DFT results

formula & space group & theory & remark & highest Γ-point phonon frequency [1/cm] \\
\hline
Tb$_{4}$N$_{2}$Se$_{3}$ & No. 12 & r2SCAN meta-GGA & without LO-TO splitting & 652 \\